Calculated properties

r2SCAN gives LaAgMo2O8 [I-4] (at 600 K) a lattice thermal conductivity (a) of 1.2 W/(m K), a lattice thermal conductivity (b) of 1.2 W/(m K) and a lattice thermal conductivity (c) of 1.1 W/(m K).

r2SCAN+rVV10 predicts that RhBr3 (rhodium(III) bromide) [C2/m, monoclinic] (at a temperature of 600 K) has a lattice thermal conductivity (a) of 3.5 W/(m K), a lattice thermal conductivity (b) of 3.5 W/(m K) and a lattice thermal conductivity (c) of 0.86 W/(m K).

r2SCAN gives LiAlSe2 (lithium aluminum selenide) [Pna21, orthorhombic] (at a temperature of 600 K) a lattice thermal conductivity (a) of 4.1 W/(m K), a lattice thermal conductivity (b) of 3.8 W/(m K) and a lattice thermal conductivity (c) of 4.5 W/(m K).

r2SCAN+U gives MgMoO4Sc [Imma, orthorhombic] (at a temperature of 600 K) a lattice thermal conductivity of 14 W/(m K), an isotopically pure lattice thermal conductivity of 14 W/(m K), a lattice thermal conductivity in 100 nm grains of 7.6 W/(m K), a lattice thermal diffusivity of 4.2 mm²/s, an isochoric heat capacity of 3.21 MJ/(m³ K) and a heat capacity weighted anharmonic linewidth percent of frequency of 1.7.

r2SCAN+rVV10 gives Ag3TaTe4 [P-43m, cubic] (at a temperature of 300 K) a lattice thermal conductivity of 2.5 W/(m K), an isotopically pure lattice thermal conductivity of 2.5 W/(m K), a lattice thermal conductivity in 100 nm grains of 1.2 W/(m K), a lattice thermal diffusivity of 2.0 mm²/s, an isochoric heat capacity of 1.25 MJ/(m³ K) and a heat capacity weighted anharmonic linewidth percent of frequency of 2.1.

r2SCAN gives B2F3Gd3O6 [C2/c, monoclinic] (at a temperature of 600 K) a lattice thermal conductivity (a) of 1.2 W/(m K), a lattice thermal conductivity (b) of 1.3 W/(m K) and a lattice thermal conductivity (c) of 1.4 W/(m K).

r2SCAN predicts that ClCu3S3Te [R3m, rhombohedral] (at a temperature of 300 K) has a lattice thermal conductivity of 1.4 W/(m K), an isotopically pure lattice thermal conductivity of 1.4 W/(m K), a lattice thermal conductivity in 100 nm grains of 1.0 W/(m K), a lattice thermal diffusivity of 0.75 mm²/s, an isochoric heat capacity of 1.93 MJ/(m³ K) and a heat capacity weighted anharmonic linewidth percent of frequency of 6.6.

r2SCAN predicts that BaGa2O4 (barium gallate) [Cmc21, orthorhombic] (at a temperature of 600 K) has a lattice thermal conductivity of 1.4 W/(m K), an isotopically pure lattice thermal conductivity of 1.4 W/(m K), a lattice thermal conductivity in 100 nm grains of 1.2 W/(m K), a lattice thermal diffusivity of 0.57 mm²/s, an isochoric heat capacity of 2.52 MJ/(m³ K) and a heat capacity weighted anharmonic linewidth percent of frequency of 5.3.